Simulation summary

According to transition-state theory on r2SCAN+rVV10, the reaction O-H* + HfCp(NMe2)3 → O-Hf(C5H5)(NMe2)2* + HNMe2 (HfCp(NMe2)3 = (cyclopentadienyl)tris(dimethylamido)hafnium) at a full inhibitor layer of butyltrihydroxysilane (bound by Si(nBu)(OH)3 + OH* → SiC4H11O3* + H2O; 4.2 per nm²), less one molecule per cell, on non-crystalline HfO2 with 6.7 surface OH groups per square nanometer (in-plane cell area 1.19 nm², pressure of the gas 10 Pa) (remark: not checked against measurements; a lower path may exist; from a constrained structure, not a true saddle; one patch of a glass that a learned potential made; the reference layer relaxed to a lower form; with estimated vibrations) has a log10(ν / s⁻¹) of the reaction out of the adsorbed state at 250 °C of 8.1 and a log10 of the rate constant from the adsorbed state in s⁻¹ at 250 °C of -34.0.
At the transition-state theory on r2SCAN+rVV10 level, the reaction MoCl5 → MoCl4* + Cl* at a full inhibitor layer of bis(dimethylamino)dimethylsilane (bound by SiMe2(NMe2)2 + 2 H* → SiC4H13N* + C2H7N; 2.0 per nm²), less one molecule per cell, on W native oxide, modeled as a-WO3 with 4.1 OH/nm² (in-plane cell area 1.46 nm², pressure of the gas 10 Pa) (remark: not checked against measurements; an unconfirmed saddle; one patch of a glass that a learned potential made; with estimated vibrations) shows a log10(ν / s⁻¹) of the reaction out of the adsorbed state at 400 °C of 13.2 and a log10 of the rate constant from the adsorbed state in s⁻¹ at 400 °C of 5.6.